First-principles data

Task: estimate the the study of adsorption in HSE06 (starting from r²SCAN's structures) result for the (110) surface plane of BeGeP2 [I-42d].
Answer: HSE06-calculated oxygen adsorption energy ΔE_O -0.07 eV, HSE06-calculated sulfur adsorption energy ΔE_S -0.18 eV and oxygen adsorption energy minus sulfur adsorption energy with the HSE06 hybrid functional 0.11 eV